Computed values

PBE0-D3(BJ)//ωB97X-D3(BJ) predicts that the gas-phase dissociative ionization e⁻ + AsH2(hmds) → AsH(hmds) + H⁺ + 2 e⁻ (hmds: bis(trimethylsilyl)amido) (remark: not checked against measurements) has a thermodynamic energy threshold E_thr at 0 K of 16.38 eV.
rev-vdW-DF2 predicts that HI(ad) → H(ad) + I(ad) on the Si-terminated tetragonal MoSi2(112) slab pre-dosed with 6.5 I per nm² (1.24 nm² cell) (remark: this method missed its lab check on clean surfaces' barriers; the layer has a lower arrangement that the search missed; the surface itself rearranges) has a transition-state energy referenced to the vapour-phase reactant of 0.03 eV and a change in transition-state energy from the clean surface, with both energies relative to the gas of 0.31 eV.
r2SCAN with semicore states gives a Ga atom (bonded to 4 O at 1.82 to 1.92 Å) in non-crystalline In-Ga oxide of metal composition In:Ga = 2:1 (defect-free, quenched sample 7) (remark: such values missed their lab check; a learned potential made the glass) a quadrupole interaction constant C_Q of the ⁷¹Ga nucleus of 24.0 MHz.
rev-vdW-DF2 gives the reaction SiH3CH3* → CH3* + SiH3* on Si-terminated C54-TiSi2(111) precovered with 4.4 CH3CH(CH3)O per nm² (1.36 nm² cell) (remark: the layer has a lower arrangement that the search missed; the surface itself rearranges; counts from the reactant's rearranged layer; the top may be too high, as its layer is in a higher form than the reactant's; the search may have missed a lower arrangement of the layer) a C-Si separation at the saddle point for the dissociating bond of 2.27 Å, an absolute value of the transition-state imaginary frequency, frozen slab of 193 cm⁻¹, a net charge on the adsorbate at the saddle point (Bader partitioning) of -0.88 e and a change in forward activation energy on including zero-point energy of -0.02 eV.
LAK with a full core hole on r2SCAN geometries gives an O atom (neighbours Zn at 1.93 Å (which has 4 O), Zn at 1.97 Å (4 O), Zn at 1.97 Å (4 O), In at 2.20 Å (5 O); 2.74 Å from the defect) at an O vacancy (charge 0; the missing O was bonded to 2 In and 2 Zn; nearest metals Zn at 1.7 Å, In at 2.1 Å, In at 2.1 Å, Zn at 2.7 Å and Zn at 3.3 Å) in non-crystalline In-Zn oxide of metal composition In:Zn = 1:2 (remark: such values missed their lab check; a learned potential made the glass; it may ionize in a larger cell) a shift in the O K-edge absorption threshold with respect to the same atom without the defect of -0.44 eV and an O K-edge XANES centroid shift (same atom, with defect minus without) of -0.17 eV.
HSE06 on r2SCAN+rVV10 geometries predicts that Pca2₁ ZrO2 ((101) film at -1% biaxial strain, uniform polarization reversal through the tetragonal structure) has a calculated energy gap (at the transition state) of 5.92 eV.
rev-vdW-DF2 predicts that the band of the O-H stretch of weakly hydrogen-bonded OH bonded to Si (the higher in wavenumber of 2 such; 3 modes per cell) at the reacting site before the step O-HfCl3* + Me2NNH2 → O-HfCl2(NHNMe2)* + HCl (earlier: HfCl4 binds at O-H and loses Cl as HCl) on α-cristobalite SiO2(101) surface with 4.9 single silanol groups per nm² (1.6 nm² cell) has a mean length of the bonds involved in the stretch of 0.975 Å.
r2SCAN predicts that an O atom (bonded to 3 In; to 4 In without the defect; 3.52 Å from the defect) at an O vacancy (charge +2; the missing O was bonded to 3 In; nearest metals In at 1.9 Å, In at 2.1 Å, In at 3.0 Å, In at 3.6 Å and In at 3.7 Å) in non-crystalline In-Zn oxide of metal composition In:Zn = 5:1 (remark: such values missed their lab check; a learned potential made the glass; includes a lasting rearrangement of the glass) has a nuclear quadrupole coupling constant C_Q of ¹⁷O of 4.62 MHz and an asymmetry parameter of the nuclear quadrupole interaction of 0.23.